Simulation summary

We ran HISS on Ni_Al in α-Al2O3 (total magnetic moment 2 μB for q = -1 and 1 μB for q = -2) (remark: the carrier changes its orbital on the way; from an extrapolated curve; such barriers missed their lab check, and real ones can be far lower) and found that its classical capture barrier from the configuration-coordinate curves (electron capture at charge -1) is 0.02 eV.
We ran r2SCAN+rVV10 on Zr-site co-substituted BaZrO3 perovskite (1 Zn + 2 Nb, 8-f.u. cell) (energetically most favorable arrangement found, stress-free cell (P4/m)) (remark: not checked against measurements; its symmetry isn't settled) and found that its mean bond length of Ba is 2.935 Å, its shortest bond of Ba is 2.859 Å, its effective coordination number of Ba is 11.9, its largest displacement of Ba from its ideal site is 0.10 Å, its mean bond length of Zn is 2.145 Å and its shortest bond of Zn is 2.057 Å.
When the band of the scissor of CH2 bonded to C and N (mixed with the antisymmetric deformation of CH3 bonded to C; 2 modes per cell) at the reacting site before the step O-H* + O-SiH2(NEt2)* → (O)2SiH2* + HNEt2 (earlier: SiH2(NEt2)2 binds at O-H and loses NEt2 as HNEt2) on amorphous InGaZnO4 with 6.9 OH/nm² (in-plane cell area of 1.2 nm²) is calculated with rev-vdW-DF2 (remark: not checked against measurements; one small patch, and a learned potential made the glass), the infrared intensity (per cell, field normal to the surface) is 6.9 km/mol.
We ran r2SCAN ΔSCF on r2SCAN+rVV10 geometries on an N atom (bonded to 3 Si of the surface) of reacted NF3 (split into N (on Si) and 3 × F (on Si)) on (2×1)-reconstructed Si(100) surface with one Si–NH2 and one Si–H per dimer, all Si–NH2 on the same side of the row (0.85 nm⁻² coverage) (remark: not checked against measurements; other products may be lower) and found that its core-level N 1s binding-energy shift (relative to N bonded to 3 F in gaseous NF3) is -12.89 eV, its initial-state part of the N 1s shift (relative to N bonded to 3 F in gaseous NF3) is -8.85 eV and its final-state (screening) part of the N 1s shift (relative to N bonded to 3 F in gaseous NF3) is -4.04 eV.
When one substitutional tin atom on the molybdenum sublattice 0.1 Å beneath the Mo/Si-terminated (110) facet of tetragonal-phase MoSi2 (Sn displaced from the lattice site after relaxation) is calculated with rev-vdW-DF2, the height of Sn above the clean surface's top atoms is 1.73 Å, the displacement of Sn from the lattice site is 2.01 Å, the distance from Sn to the nearest Si is 2.69 Å, the Bader charge of Sn is 0.28 e and the largest displacement of a host atom is 0.46 Å.
When the reaction MoO2(acac)2* → MoO2(CH3C(O)CHC(CH2)O)(acac)* + H* on Mo(321) (acac: acetylacetonate) is calculated with optB88-vdW//rev-vdW-DF2 (remark: this method puts whole depositions too far uphill), the reaction energy (each species adsorbed separately) is -1.28 eV.
We ran rev-vdW-DF2//r2SCAN+rVV10 on the etch step (*N)2TiF2 + HF(g) + H2O(g) → (*N)TiF3 + *NH + H2O(g) (HF breaking the Ti-N back bond, with H2O as the proton's relay; once the site has reacted with 1 HF; Ti in place of the reacting Si atom; the site also has a dative bond to *NH2) on β-Si3N4(0001) terminated with 6.0 NH2/nm² and 6.0 NH/nm² (surface area of 1.50 nm² per cell) (remark: not checked against measurements; a better way to the gas may need less) and found that its desorption energy of the gaseous product is 0.49 eV.
When Au_Ti in tetragonal perovskite PbTiO3 is calculated with DD-RSH-CAM, the distance from the Au atom to its nearest neighbour, O (charge +1) is 1.91 Å, the displacement of the Au atom from the lattice site (charge +1) is 0.39 Å, the distance from the Au atom to its nearest neighbour, O (charge 0) is 1.98 Å, the displacement of the Au atom from the lattice site (charge 0) is 0.25 Å, the distance from the Au atom to its nearest neighbour, O (charge -1) is 1.98 Å and the displacement of the Au atom from the lattice site (charge -1) is 0.26 Å.
We ran optB88-vdW//rev-vdW-DF2 on HCHO adsorbed on the N termination of epsilon-TaN(10-11) (remark: the same calculation in rev-vdW-DF2 missed its lab check on binding energies) and found that its harmonic free energy of adsorption at 10 Pa (200 °C) is -1.89 eV, its harmonic free energy of adsorption at 10 Pa (300 °C) is -1.62 eV and its harmonic free energy of adsorption at 10 Pa (400 °C) is -1.36 eV.
When inward diffusion of N at the ferromagnetic Co(0001) surface (the most weakly bound atom of an adsorbed layer of 4.2 N atoms/nm² (2 per cell), with the others left on the surface, from its most stable site on the surface to that up to 2.15 Å deep) is calculated with r2SCAN+rVV10 + harmonic transition-state theory on rescaled rev-vdW-DF2 geometries and vibrations (remark: not checked against measurements; a lower route may have been missed), the log10 of the rate constant in s⁻¹ (200 °C) is -5.0, the log10 of the rate constant in s⁻¹ (300 °C) is -1.9 and the log10 of the rate constant in s⁻¹ (400 °C) is 0.3.
When a Zn atom (bonded to 4 O; 3.73 Å from the defect) at an O vacancy (charge +2; the missing O was bonded to 2 In and 2 Zn; nearest metals Zn at 2.2 Å, In at 2.5 Å, Zn at 2.6 Å, In at 2.6 Å and Zn at 3.3 Å) in a-In-Zn-O (cation ratio In:Zn = 1:2) is calculated with DFT-r2SCAN (remark: not checked against measurements; a learned potential made the glass; without the cell's charged background, about 0.2 eV higher per unit of positive charge; with the core hole its sign may differ), the initial-state Zn 1s binding-energy shift (relative to its element's mean in the defect-free film) is 0.07 eV and the initial-state Zn 1s binding-energy shift (relative to the same atom without the defect) is -0.01 eV.
We ran r2SCAN+rVV10 on an m-ZrO2 (111) slab in vacuum (P21/c, 6 cation layers) (no adsorbates, 1 Al substituting for Zr and 1 H_i per 49 Å² supercell, dopants in the outermost cation plane) (remark: not checked against measurements; includes a lasting rearrangement of the host) and found that its mean change on doping in the bond vectors of cation layer 1 (counted from the face near the dopants) is 0.55 Å, its mean change on doping in the bond vectors of cation layer 2 (counted from the face near the dopants) is 0.12 Å, its mean change on doping in the bond vectors of cation layer 3 (counted from the face near the dopants) is 0.05 Å, its mean change on doping in the bond vectors of cation layer 4 (counted from the face near the dopants) is 0.03 Å, its mean change on doping in the bond vectors of cation layer 5 (counted from the face near the dopants) is 0.01 Å and its mean change on doping in the bond vectors of cation layer 6 (counted from the face near the dopants) is 0.01 Å.
When the bimolecular gas-phase abstraction step O + Hf(CH3O)4 → Hf(CH3O)3(HCHO) + OH is calculated with PBE0-D3(BJ)//ωB97X-D3(BJ) (remark: the same calculation in ωB97M-V missed its lab check on transition metals' reaction enthalpies), the reaction enthalpy at 298 K is -44.8 kJ/mol.
When a Zn atom (bonded to 4 O; 2.67 Å from the defect) at an O vacancy holding two H (charge 0; as two H on metals; the missing O was bonded to 3 In and 1 Zn; nearest metals In at 2.0 Å, Zn at 2.3 Å, In at 2.5 Å, In at 2.5 Å and Zn at 2.6 Å) in amorphous 2:1:3 indium-gallium-zinc oxide is calculated with DFT-r2SCAN (remark: not checked against measurements; a learned potential made the glass; with the core hole its sign may differ), the initial-state Zn 1s binding-energy shift (relative to its element's mean in the defect-free film) is 0.02 eV and the initial-state Zn 1s binding-energy shift (relative to the same atom without the defect) is 0.15 eV.
We ran r2SCAN+rVV10 on one H2O molecule in amorphous La2Si2O7 network (min.-energy site, 1 cell, d(center–nearest atom) = 1.25 Å in pristine glass, min. contact d(H···O) = 1.49 Å) (remark: not checked against measurements; a learned potential made the glass; bonds of the glass change; for the intact gas, which may also react with the glass; counted from a lower form of the glass) and found that its solution energy (from the free gas, negative if bound) is -1.52 eV and its zero-point correction to the solution energy is 0.10 eV.
When thermally activated ALD of CoSi2 on Co/Si-terminated CoSi2(110) with Co[MeC(NMe)2]2 in the first half-cycle and SiH3Cl in the second (doses: 10 Pa for 2 s then 100 Pa for 10 s, with 5 s purges, Me-amd: N,N'-dimethylacetamidinate) is calculated with a mean-field microkinetic model on optB88-vdW//rev-vdW-DF2 (worse than guessing on published processes) (remark: this model missed its lab check; the model has no sink for the precursor's carbon, so any that stays limits growth; saturation is unsure, as dense layers rebuild the surface; no growth of CoSi2, with solid C favoured; that may be false, as this functional puts deposition too far uphill; not yet steady), the net Co growth per cycle (300 °C) is 0.032 atoms/nm² and the net Si growth per cycle (300 °C) is 0.063 atoms/nm².